[r2SCAN+SOC] Ti5P3 (P63/mcm, #193): DOS within ~0.4 eV of EF = 0.795 states/eV per atom
[PBEsol] SrMg2Cu2Sn2 (R-3m): DOS within ~0.4 eV of EF = 0.240 states/eV per atom